- adsorbed H2S on a bare β-Si3N4 (10-10) surface, non-dissociative adsorption, θ = 0.76 nm⁻²: r²SCAN+rVV10 E_def(surface) 0.30 eV, molecular deformation energy on adsorption 0.00 eV, E_int between the deformed adsorbate and surface -1.46 eV, E_ads,nl (nonlocal dispersion part of the adsorption energy) -0.14 eV, change in zero-point energy upon adsorption 0.10 eV, top harmonic vibrational wavenumber of the adsorbate 2656 cm^-1